second transition state in the aqueous cleavage of the Si-O bond of Si(OH)3-OPO(OH)2 (a cluster model of phosphosilicate glass) by F⁻ with NH4⁺, 3 further explicit waters, etchant at 1 mol/L, its parts already together, associative path; at this point: Si-O breaks / ωB97M-V/SMD//B3LYP-D4 / Wiberg bond index of the Si–O bond to the leaving group: 0.23 / q_IAO(central Si): 1.95 e / q_IAO(leaving O): -1.02 e
the reaction CH3CH2I* → C2H5* + I* on Ru(0001) precovered with 4.9 I per nm², 1.02 nm² cell / rev-vdW-DF2 (remark: not checked against measurements) / reaction energy at infinite separation of the adsorbed species: -0.61 eV